| Crystal | Symmetry | Functional | r2SCAN band gap before spin-orbit correction [eV] | measured |
|---|---|---|---|---|
| CsPbRhF6 | Imma | r2SCAN | 1.33 | - |
| KMgAlCl6 | P-31c | r2SCAN | 6.00 | - |
| Rb2NbSBr5 | I4mm | r2SCAN | 1.43 | - |
| CsPHS3 | Cm | r2SCAN | 2.22 | - |
| Pb2HgS2I2 | C2/m | r2SCAN | 2.42 | - |
| Cs2PaTeI5 | I4mm | r2SCAN | 1.14 | - |
| HgTl2Te | R-3m | r2SCAN | 0.31 | - |
| bismuthyl nitrate | Pcca | r2SCAN | 3.08 | - |
| FrRb4F5 | C2/m | r2SCAN | 5.98 | - |
| Na6Pb3P4S16 | R3m | r2SCAN | 2.69 | Na6Pb3P4S16 (α, trigonal): band gap 2.7 eV (approximate) |
| NbHPo2 | R3m | r2SCAN | 0.77 | - |
| Li3PbF7 | Cm | r2SCAN | 3.47 | - |